strontium indium germanide Sr3In4Ge2 (C2/m), (010)-oriented surface, 6.9 Å thick film by WC (remark: doubtful: it includes the strain energy of another functional's geometry) → surface energy 0.81 J/m²